Simulation summary

LDA gives ZrO₂:(Sc,Nb) in the polar Pca2₁ phase, on 3.12% and 3.12% of cation sites respectively (σ = 0, single SQS configuration, Zr₃₀ScNbO₆₄) (remark: not checked against measurements) a tr(ε_∞)/3 of 5.55.
r2SCAN predicts that the tetragonal (P42/nmc) phase of HfO₂ doped with Sc on 12.5% of cation sites, with 3.12% of the O sites vacant for charge compensation (coherent with the (111) plane of the polar phase at -2% biaxial strain, in its own most stable orientation, one SQS supercell (Hf₂₈Sc₄O₆₂)) (remark: not checked against measurements; the tetragonal cell is distorted, and is tetragonal only on average) has a tr(ε_∞)/3 of 4.65.